With r2SCAN+rVV10, we obtain for the reaction Mo(CO)6 → Mo(CO)5* + CO on NH-covered TiN(111) with one group on every site that the next nitrogen layer would occupy (lateral cell area: 0.93 nm²) (remark: not checked against measurements) an energy change of reaction from isolated reactants to adsorbed products of 0.45 eV, an overall reaction energy, separated reactants to separated products of 0.65 eV and a desorption energy of the gaseous by-product of 0.20 eV.
With r2SCAN+rVV10, we obtain for the reaction O-[C6H12BO2]* + Hf(NMe2)4 → O-Hf(NMe2)3* + [C6H12BO2]NMe2 (Hf(NMe2)4 = tetrakis(dimethylamido)hafnium) at a full inhibitor layer of pinacolborane (bound by HBpin + H* → BC6H12O2* + H2; 3.3 per nm²), less one molecule per cell, on amorphous HfO2 with 6.7 OH per nm² (1.19 nm² cell) (remark: not checked against measurements; from a constrained structure, not a true saddle; one patch of a glass that a learned potential made; the true top may be higher) a TS energy relative to separated reactants of 0.36 eV and a barrier height measured from the adsorbed state of 1.28 eV.
Calculations on methoxo(methyl)bis(methylcyclopentadienyl)hafnium adsorbed on Cl-covered α-cristobalite SiO₂(101) (Cl coverage 4.9 nm⁻²) (lateral cell area: 1.63 nm²) with optB88-vdW//r2SCAN+rVV10 (remark: not checked against measurements) yield an adsorption energy of the intact molecule, negative when bound of -0.87 eV.
With transition-state theory on rev-vdW-DF2//r2SCAN+rVV10, we obtain for the reaction [C3H5O]* + MoCl5 → Cl* + [C3H5O]MoCl4 at a full inhibitor layer of acetone (bound by acetone → C3H5O* + ½ H2; 4.7 per nm²) on clean W(110) (1.48 nm² periodic slab, gas held at 10 Pa) (remark: not checked against measurements; each molecule is taken to wait as the bound ion; from a constrained structure, not a true saddle; the top may be a constrained point on the way into the layer; with estimated vibrations) a log10 of the backward rate constant (s⁻¹) at 400 °C of 3.3 and a log10 of the reactive sticking coefficient at 400 °C of -4.7.